an NbOI2-type monolayer of NbOI2, at -2% strain along the halogen-bridged axis with the other axis held, relaxed from a polar start by DFT (PBEsol) (remark: the same calculation in r2SCAN+rVV10 missed its lab check) → metal off-centring along the M–O chain axis 0.044 Å